Calculated properties

When LiSrBi in P4/nmm is calculated with PBEsol+D3 (remark: doubtful: it includes the strain energy of another functional's geometry), the heat of formation is -0.91 eV/atom.
We ran hybrid DFT (HSE06) on HfNb2TiO8 in Cmm2 and found that its total magnetic moment per atom is 0.17 μB/atom.